LiBi(CO3)2 [R-3], gap: HSE06, wavelength: 589, thickness: 500 by r²SCAN with spin-orbit coupling, by independent particles and with the shift to HSE06's gap → polarization-dependent absorption edge shift including spin-orbit effects 0.00 eV, absorption coefficient at 589 nm with SOC 0.00 per μm, ε∞ (IPA+SOC) 3.84, Vd (with SOC) 21.5
Ca4AsCl5 [P-3m1], gap: HSE06, wavelength: 589, thickness: 500 by r²SCAN with spin-orbit coupling, by independent particles and with the shift to HSE06's gap → polarization-dependent absorption edge shift including spin-orbit effects 0.02 eV, absorption coefficient at 589 nm with SOC 0.00 per μm, maximum theoretical photovoltaic efficiency of a 500 nm thick absorber layer including spin-orbit coupling 4.1 %, ε∞ (IPA+SOC) 3.54, Vd (with SOC) 11.3